First-principles data

formula	space group	theory	result
tetragonal CaIn₂Te₄	I4/m, tetragonal	DFT (LDA)	formation energy -0.58 eV per atom
hexagonal Ta₃Mo₃Ge₂Si	P6̄2m, hexagonal	DFT (LDA)	formation energy -0.45 eV per atom
tetragonal VFe₂ScN	P4/mmm, tetragonal	TM	density of states within about 0.4 eV of the Fermi level 0.932 states/eV per atom; spin polarisation near the Fermi level 3.14 %; largest spin moment on one atom 1.653 μB
tetragonal Ca₂AuCu	P4/mmm, tetragonal	DFT (PBEsol)	density of states within about 0.2 eV of the Fermi level 0.680 states/eV per atom; mean Fermi velocity 6.219 10⁵ m/s; shear modulus (Hill average) 22.74 GPa; Young's modulus (Hill average) 59.34 GPa; elastic constant C11 83.02 GPa; elastic constant C12 28.75 GPa